## Ca2SnO4 (dicalcium stannate) (#55)
r2SCAN, averaged at 300 K results
⟨mh*⟩: 3.017 m_0

## BaHgO2 (R-3m)
r2SCAN, averaged at 300 K results
⟨mh*⟩: 1.72 m_0

## MgGeO3 (magnesium metagermanate) (#12)
r2SCAN, averaged at 300 K results
⟨mh*⟩: 3.95 m_0

## LiYI4 (#10)
r2SCAN+rVV10, averaged at 300 K results
⟨mh*⟩: 1.34 m_0

## SrCaAg2P2 (#164)
r2SCAN+rVV10, averaged at 300 K results
⟨mh*⟩: 0.181 m_0

## BaS3 (P-421m)
r2SCAN+rVV10, averaged at 300 K results
⟨mh*⟩: 1.52 m_0

## LiTaN2 (R-3m)
r2SCAN+rVV10, averaged at 300 K results
⟨mh*⟩: 0.84 m_0

## RhOCl (Pmmn)
r2SCAN+rVV10, averaged at 300 K results
⟨mh*⟩: 0.38 m_0

## Hg2P2Se6 (#2)
r2SCAN, averaged at 300 K results
⟨mh*⟩: 0.70 m_0

## CaSb2O6 (P321)
r2SCAN, averaged at 300 K results
⟨mh*⟩: 12.82 m_0

## PtGeTe (#29)
r2SCAN+rVV10, averaged at 300 K results
⟨mh*⟩: 0.23 m_0

## Y2ZnGa2O7 (#186)
r2SCAN, averaged at 300 K results
⟨mh*⟩: 8.93 m_0

## TlBa2BiS4 (#13)
r2SCAN+rVV10, averaged at 300 K results
⟨mh*⟩: 0.51 m_0

## NaCuHfSe3 (Cmcm)
a calculation of effective masses (r2SCAN on HSE06's structure, without spin-orbit coupling) results
⟨mh*⟩: 0.51 m_0
DOS effective mass of electrons mde: 1.11 m_0
electron effective mass in the lightest direction: 0.21 m_0
maximum directional electron effective mass: 2.79 m_0
CB to CB+1 separation ΔE at the CBM k-point: 0.15 eV
hole density-of-states effective mass: 1.31 m_0

## ScTeBr (P21/m)
r2SCAN+D4, averaged at 300 K results
⟨mh*⟩: 0.56 m_0

## byströmite (magnesium antimonate)
r2SCAN, averaged at 300 K results
⟨mh*⟩: 1.63 m_0

## LiYAg2P2 (#164)
r2SCAN+rVV10, averaged at 300 K results
⟨mh*⟩: 0.189 m_0

## YInS3 (R3m)
r2SCAN+rVV10, averaged at 300 K results
⟨mh*⟩: 1.49 m_0

## CuHgSeCl (#26)
r2SCAN+D4, averaged at 300 K results
⟨mh*⟩: 1.20 m_0

## Sr2Mn2OSe2F2 (I4/mmm)
r2SCAN, averaged at 300 K results
⟨mh*⟩: 1.90 m_0

## NaCdAs (#129)
r2SCAN+rVV10, averaged at 300 K results
⟨mh*⟩: 0.38 m_0

## Na2Sn2O3 (Pmn21)
r2SCAN, averaged at 300 K results
⟨mh*⟩: 0.50 m_0

## KAu2Bi (#129)
r2SCAN+rVV10, averaged at 300 K results
⟨mh*⟩: 0.99 m_0

## CuScSeS (#12)
a calculation of effective masses (r2SCAN on HSE06's structure, without spin-orbit coupling) results
⟨mh*⟩: 0.48 m_0
DOS effective mass of electrons mde: 3.28 m_0
electron effective mass in the lightest direction: 0.66 m_0
maximum directional electron effective mass: 3.00 m_0
CB to CB+1 separation ΔE at the CBM k-point: 0.34 eV
hole density-of-states effective mass: 0.57 m_0

## wurtzite zinc telluride
r2SCAN, averaged at 300 K results
⟨mh*⟩: 0.77 m_0
lab value: ZnTe (phase not stated): hole mass 0.6 m_e (weighted average)

## Cu2FeGaS4 (I-4)
r2SCAN+rVV10, averaged at 300 K results
⟨mh*⟩: 1.40 m_0

## cinnabar-type mercuric selenide
r2SCAN+rVV10, averaged at 300 K results
⟨mh*⟩: 1.47 m_0
lab value: HgSe (zinc blende, F-43m): hole mass 0.78 m_e (single value)

## Ag4SeS (#11)
a calculation of effective masses (r2SCAN on HSE06's structure, without spin-orbit coupling) results
⟨mh*⟩: 0.62 m_0
DOS effective mass of electrons mde: 0.60 m_0
electron effective mass in the lightest direction: 0.34 m_0
maximum directional electron effective mass: 0.58 m_0
CB to CB+1 separation ΔE at the CBM k-point: 0.59 eV
hole density-of-states effective mass: 0.79 m_0

## Cs2MnBr6 (Fm-3m)
r2SCAN+U+rVV10, averaged at 300 K results
⟨mh*⟩: 1.65 m_0

## MoRe2Se4 (#2)
r2SCAN+rVV10, averaged at 300 K results
⟨mh*⟩: 1.25 m_0

## KFeSe2 (#12)
r2SCAN, averaged at 300 K results
⟨mh*⟩: 1.11 m_0

## BaPb4Se5 (#87)
r2SCAN+rVV10, averaged at 300 K results
⟨mh*⟩: 0.46 m_0